Computed values

ZrSnS₄ in P2/m | PET-OMAD-S (machine-learned potential) (remark: doubtful: it includes the strain energy of another functional's geometry) | formation energy -1.0 eV/atom
GeSi7 in R3 | GFN1-xTB (tight binding) | electronic density of states near the Fermi level (within about 0.2 eV) 0.116 states/eV per atom
PbSnSeTe in R3m, (0001) biaxial strain, ε = -1.2% | PET-OMat-S (machine-learned potential) (remark: without LO-TO splitting) | maximum zone-center phonon frequency (no LO-TO splitting) 131 cm^-1
Hf₃CN₂ in Immm | PBEsol | electronic density of states near the Fermi level (within about 0.2 eV) 0.254 states/eV per atom
ordered Ta₀.₅Nb₀.₅Co₃ in P4/mmm, (001) biaxial strain, ε = +0.8% | LDA | electronic density of states near the Fermi level (within about 0.2 eV) 1.074 states/eV per atom
AgH in P63mc | PBEsol | lowest optical phonon frequency at Γ (imaginary shown as negative) 56.34 cm^-1
Na3BS3 in C2/c, +1.5% shear strain between [001] and [010] | PBEsol | E_strain 0.139 meV per atom | σ_shear 0.147 GPa
FeCo3PtNi3 in P4mm, -1% uniaxial strain along [001] | PBE | electronic density of states near the Fermi level (within about 0.2 eV) 1.044 states/eV per atom | spin polarization near E_F -65.71 % | maximum spin magnetic moment on a single atom 2.772 μB | E_strain 0.623 meV per atom | uniaxial stress (+ tensile, − compressive) -1.639 GPa
Sc3InGa2N6 in C2 | LDA | cell volume per atom 11 Å³ per atom
Ba2ScTaO6 in P4/mmm | LDA | cell volume per atom 14 Å³ per atom
lutetium niobate in P-4m2, under 8 GPa | SCAN | cell volume per atom 11 Å³ per atom
scandium aluminate in R32 | SevenNet-0 (machine-learned potential) (remark: without LO-TO splitting) | maximum zone-center phonon frequency (no LO-TO splitting) 658 cm^-1
Nb₆BiSb in Pm-3, (001) biaxial strain, ε = -0.5% | PBEsol | crystal density 10.16 g/cm3 | average distance from each atom to its closest neighbor 2.682 Å | shortest Bi–neighbor distance in the first coordination shell 2.937 Å | largest Bi–ligand distance in the first coordination shell 2.954 Å | strain along the (001) plane normal 0.328 %
ordered NiGe₀.₂₅Si₀.₇₅ in R3, (0001) biaxial strain, ε = -2% | PET-OMat-S (machine-learned potential) | E_strain 5.408 meV per atom | average in-plane stress (tensile positive) -3.684 GPa
Sr₂CaTi₂O₇ in I4mm | rigid-ion Morse (force field) | cell volume per atom 13 Å³ per atom
Ni₄CuAl₅ in P-6m2 | MACE-MPA-0 (machine-learned potential) | isotropic shear modulus μ (Hill approximation) 63.16 GPa | isotropic Young's modulus in the Voigt–Reuss–Hill (VRH) scheme 163.0 GPa | elastic constant C11 177.2 GPa | elastic constant C12 85.16 GPa | elastic constant C13 95.13 GPa | elastic constant C33 296.3 GPa
MgCd₂SnO₄ in Amm2, +2% uniaxial deformation along [010] | HSE06@PBE | calculated band gap E_g 1.3 eV
WZrN₂ in Pmma | r²SCAN | cell volume per atom 11 Å³ per atom
indium monoselenide, 2D form, biaxially strained in plane by +1.5% | PBE | calculated minimum direct energy gap 1.277 eV
BaCaNb2O6 in Amm2 | SevenNet-0 (machine-learned potential) (remark: without LO-TO splitting) | maximum zone-center phonon frequency (no LO-TO splitting) 637 cm^-1
Ti3P-type Nb3Si in P42/n | r2SCAN+SOC (remark: doubtful: it includes the strain energy of another functional's geometry) | formation energy -0.5 eV/atom
HfWCSi in R3m | PBEsol | cell volume per atom 14 Å³ per atom
WMoSe2Te2 in P-6m2, -2.4% biaxial strain in the (0001) plane | r2SCAN+rVV10 | electron effective mass 0.43 mₑ
FePtNi₆ in Pmm2 | MACE-MPA-0 (machine-learned potential) | compression modulus 206 GPa